Calculated properties

Crystal	Symmetry	System	Theory	Remark	Highest zone-center phonon [cm⁻¹]
trigonal AlMoN₂	No. 164	-	GGA-PBEsol	without LO-TO splitting	722
trigonal ordered Ge₀.₆₂₅Si₀.₃₇₅	No. 156	uniaxially strained by +3.6% along [11̄00], zero transverse strain	PET-MAD-S 1.6 (machine-learned potential)	without LO-TO splitting	463
orthorhombic ordered Sn₀.₁₂₅Si₀.₈₇₅	No. 38	under biaxial strain of +1% in the (001) plane	GFN1-xTB (tight binding)	without LO-TO splitting	452
monoclinic Ir₂NiPdSi₄	No. 6	-	SevenNet-0 (machine-learned potential)	doubtful: it relaxed to a cell whose proportions differ from the given one's by over 8%; without LO-TO splitting	380